Calculated properties

formula & space group & case & method & result \\
\hline
MoRuGe & No. 62 & non-spin-polarized & r²SCAN & modulus of rigidity (G) 75 GPa; Young's modulus (Y) 204 GPa \\
Fe2S & Cmcm & - & r2SCAN+rVV10 & volumetric mass density 5.11 g/cm^3; energy above the convex hull of competing phases 156 meV/atom; cohesive energy Ec 4.51 eV atom⁻¹; total DOS at the Fermi energy 0.57 per eV per atom \\
ScCuAl & No. 63 & - & r²SCAN & net magnetization 0.00 Bohr magnetons per atom \\
U2BN & R-3m & - & r²SCAN & volumetric mass density 14.59 g/cm^3; cohesive energy Ec 6.23 eV atom⁻¹; total DOS at the Fermi energy 0.876 per eV per atom \\
CsNa2BeCl5 & No. 140 & - & r2SCAN+rVV10 & volumetric mass density 2.80 g/cm^3; energy above the convex hull of competing phases 71 meV/atom; cohesive energy Ec 3.52 eV atom⁻¹ \\
RaNiMn2O6 & No. 63 & - & r²SCAN & average volume per atom 13.8 A^3/atom \\
Cs2LiMnO4 & Cmc21 & - & r²SCAN & largest atomic magnetic moment 1.45 μ_B; saturation magnetization 0.00 T \\
Ti2Nb2S7 & No. 156 & - & r²SCAN & enthalpy of formation -1.36 eV atom⁻¹ \\